{"formula": "monoclinic perovskite BiMnO₃", "sg": "#15", "experiment": "BiMnO3 (monoclinic perovskite, C2): ordered moment 3.2 μB (for Mn, 20 K, neutron powder diffraction)", "xc": "r2SCAN0", "spin moment of Mn [μB]": 3.39}